[r²SCAN+rVV10] short-circuited TiN(111)/Hf0.5Zr0.5O2(001)/TiN(111) capacitor with a polar Pca2_1 film and Ti-terminated electrodes, 8 cation planes thick, ordered alloy, rock-salt TiN strained to fit the film, abrupt single-domain model, polarization counted from cubic fluorite, with La in place of all the outermost cations and 1/2 O removed for each outermost cation at its top interface, polarized away from the top interface (remark: the same calculation in HSE06 missed its lab check; the film became distorted at an interface): electron Schottky barrier height with polarization pointing away from the interface = 1.78 eV, electron injection barrier at the electrode to which the polarization points = 0.35 eV, hole injection barrier at the electrode from which the polarization points away = 2.81 eV, Φp (P pointing toward the interface) = 4.24 eV
[BEEF-vdW on rescaled rev-vdW-DF2 geometries] subsurface B_i at the Si/Ti-terminated C54-TiSi2(131) surface, a < b < c, areal density 1.4 B nm⁻², lowest-energy site between 2.15 and 4.3 Å deep (remark: the same calculation in rev-vdW-DF2 missed its lab check on pure metals): energy of absorption per B atom from BH3 gas with release of 3/2 H2 gas (negative if exothermic) = -0.35 eV, energy with respect to surface-adsorbed B = 0.29 eV
[LAK on r²SCAN geometries] amorphous indium-gallium oxide (3:1 In:Ga), In atom (bonded to 6 O; 3.96 Å from the defect) at an O vacancy holding one H (charge +1; as H on metal; the missing O was bonded to 3 In and 1 Ga; nearest metals In at 2.1 Å, Ga at 2.2 Å, In at 2.2 Å, In at 2.5 Å and In at 3.4 Å) (remark: such values missed their lab check, which had only other elements; a learned potential made the glass): C_Q (e²qQ/h) of ¹¹⁵In = -246 MHz
[r²SCAN molecular dynamics] fluorinated m-HfO2(-111) (18.3 F/nm²), one impact of a neutral 50 eV Xe atom, incident at 0° to the surface normal, trajectory 1.14 Å from F (height 1.0 Å above the top) and 1.30 Å from Hf (depth 0.5 Å below the top), 0 K slab (remark: one trajectory, not a mean): maximum F recoil energy in the slab = 5.09 eV
[HSE06 on r²SCAN geometries] amorphous In-Zn oxide (In:Zn = 2:1), O atom (bonded to 4 Zn; 2.73 Å from the defect) at interstitial H (charge -1; as H on metal; nearest metals Zn at 1.6 Å, Zn at 2.2 Å, Zn at 2.7 Å, In at 2.8 Å and Zn at 3.0 Å) (remark: such values missed their lab check; a learned potential made the glass; usually not the lowest form at this charge; includes a lasting rearrangement of the glass; the sign means little, as η is near 1): ¹⁷O quadrupolar coupling constant C_Q = 1.65 MHz
[LAK on r²SCAN geometries] InGaZnO4 (R3m) containing 1.4×10²¹ cm⁻³ of Sc_Zn defects (11.1% of Zn sites), crystalline, Ga and Zn in distinct layers, ordered neutral dopants, lattice constants fixed at pristine r2SCAN values, SOC neglected (remark: not checked against measurements): v_doped/v_undoped (band velocity at the Fermi surface, supercell folding corrected) = 0.99, unfolded spectral weight at the Fermi level = 99 %, Sc band character at EF = 0.7 %, projected weight of the undoped band on the atom to be replaced, at the Fermi surface = 0.9 %
[r²SCAN+rVV10] α-cristobalite SiO2(101) with 4.9 Q³ silanols/nm², Si atom (in C4H12NO3Si; bonded to O, N and C, and to O of the surface) of the adsorbed product of the step O-SiMe2(NMe2)* + O3 → O-SiMe(NMe2)(OOOMe)* (earlier: SiMe2(NMe2)2 binds at O-H and loses NMe2 as HNMe2), at a coverage of 0.61/nm² (remark: the product may have lower forms): Si–O bond length = 1.66 angstrom, Si–N bond length = 1.74 angstrom, Si–C bond length = 1.84 angstrom, interatomic distance of the Si-O bond (adsorbate to substrate) = 1.63 angstrom, vertical distance above the highest heavy atom of the adsorbate-free surface = 1.5 angstrom
[rev-vdW-DF2 on r²SCAN+rVV10 geometries] amorphous GeSe, reaction Ge-Ge + CH3OH → Ge-OCH3 + H-Ge of one molecule with one Ge-Ge bond, mean over 3 typical bonds (remark: barely checked against measurements; a learned potential made the glass; probably about 0.2 eV too low, to judge by coupled cluster on molecules; many such bonds gave no path; at some sites the attacked bond doesn't fully break; at some sites it includes a lasting rearrangement of the glass): barrier height ΔE‡ relative to the infinitely separated molecule and glass = 2.05 eV
[TASK] an N dangling bond (backed by three Ga) with added F near the interface of SiO2 on the polar faces of GaN, 1.1 Å into the GaN from interface 2, the N face, (000-1), of GaN against SiO2 (remark: one site in one model; a lower structure may be missing; the passivant doesn't stay bonded at the defect; the defect moves or rebonds away from this site; the same calculation in HSE06 missed its lab check): defect transition level (0/-1) above EV of GaN = 1.18 eV, defect transition level (-1/-2) above EV of GaN = 1.73 eV
[r2SCAN] amorphous indium-zinc oxide (1:2 In:Zn), O atom (bonded to 2 In and 2 Zn; 3.26 Å from the defect) at an O vacancy holding two H (charge 0; as two H on metals; the missing O was bonded to 2 In and 1 Zn; nearest metals Zn at 1.8 Å, In at 1.9 Å, In at 2.4 Å, In at 3.1 Å and Zn at 3.6 Å) (remark: such values missed their lab check; a learned potential made the glass): ¹⁷O quadrupolar coupling constant C_Q = 1.20 MHz, η (EFG) = 0.58
[PBEsol] a single Sn adatom at a close-packed step of Mo(110) (remark: the same calculation in r2SCAN+rVV10 missed its lab check on barriers): activation energy for adatom hopping on the upper terrace = 0.434 eV, Ea for hopping along the step foot = 0.386 eV, E_hop for descent over the step (from the upper edge) = 0.856 eV, Ehrlich–Schwoebel barrier for hopping (step-descent saddle energy minus terrace saddle energy) = 0.644 eV, Eex for descent of the step (from the upper edge) = 1.012 eV, step-edge (Ehrlich–Schwoebel) barrier for interlayer exchange, descent saddle minus terrace saddle = 0.801 eV
[optB88-vdW//rev-vdW-DF2] reaction Co(iPr-amd)2* → Co(CH3CH(CH3)NC(CH3)NC(CH3)CH3)(iPr-amd)* + H* on Co/Si-terminated CoSi(100) precovered with 5.1 Cl per nm², 1.56 nm² cell, iPr-amd: N,N'-diisopropylacetamidinate (remark: the same calculation in rev-vdW-DF2 missed its lab check on clean surfaces' barriers; includes a transfer of charge that depends on the cell, and is probably overstated): activation energy (Ea) relative to the adsorbed reactant state = 0.95 eV
[PBEsol on r²SCAN geometries] Pd2Si (P-62m), Sb migration by the vacancy mechanism, on Pd's site, paired with a vacancy of Pd (remark: the same calculation in r2SCAN missed its lab check; the whole cell distorts, so it may depend on the cell's size; an upper bound): extrinsic diffusion activation energy (fixed vacancy concentration) = 0.92 eV
[r2SCAN] amorphous gallium-zinc oxide (1:2 Ga:Zn), 12 non-hydroxyl O atoms (those within 4 Å of the defect) at interstitial H (charge -1; as a hydroxyl; nearest metals Zn at 2.4 Å, Zn at 2.5 Å, Zn at 2.6 Å, Zn at 2.6 Å and Ga at 3.2 Å) (remark: not checked against measurements; a learned potential made the glass; metals trap two of the electrons, and in HSE06 such forms are almost never as stable as charge +1; includes a lasting rearrangement of the glass; without the cell's charged background, about 0.2 eV higher per unit of positive charge): average O 1s XPS binding-energy shift (initial-state approximation, referenced to the same atoms without the defect) = -0.02 eV
[binary-encounter-Bethe (BEB) theory on G0W0 levels//ωB97X-D3(BJ)] gaseous Me2S2, name: dimethyl disulfide (remark: not checked against measurements): total ionisation cross section σ_ion for 10 eV electrons = 0.345 Å², total ionisation cross section σ_ion for 12 eV electrons = 1.21 Å², total ionisation cross section σ_ion for 15 eV electrons = 2.89 Å², total ionisation cross section σ_ion for 20 eV electrons = 6.26 Å², total ionisation cross section σ_ion for 30 eV electrons = 10.8 Å², total ionisation cross section σ_ion for 50 eV electrons = 14.0 Å²
[r2SCAN] amorphous gallium-zinc oxide (5:1 Ga:Zn), O atom (bonded to 2 Ga and 1 Zn; to 3 Ga without the defect; 3.43 Å from the defect) at interstitial H (charge -1; as a hydroxyl; nearest metals Ga at 2.4 Å, Zn at 2.5 Å, Zn at 2.5 Å, Ga at 2.6 Å and Ga at 2.7 Å) (remark: such values missed their lab check; a learned potential made the glass; metals trap two of the electrons; includes a lasting rearrangement of the glass; the sign means little, as η is near 1): ¹⁷O quadrupolar coupling constant C_Q = 2.85 MHz, η (EFG) = 0.99